MnAgSbCl6 in P-31c, No. 163 by r2SCAN+U+rVV10 → silver electric field gradient (V_zz) -0.30 ×10²¹ V/m², Ag-site field-gradient asymmetry parameter 0.00, manganese electric field gradient (V_zz) 0.141 ×10²¹ V/m², Mn-site field-gradient asymmetry parameter 0.00, magnitude of the Mn quadrupole coupling constant 1.13 MHz, max. NQR freq. (Mn) 0.338 MHz
Zn2HfF8 in C2/m by r2SCAN → zinc electric field gradient (V_zz) 3.56 ×10²¹ V/m², Zn-site field-gradient asymmetry parameter 0.90, magnitude of the Zn quadrupole coupling constant 10.5 MHz, max. NQR freq. (Zn) 2.82 MHz, hafnium electric field gradient (V_zz) 20.0 ×10²¹ V/m², Hf-site field-gradient asymmetry parameter 0.05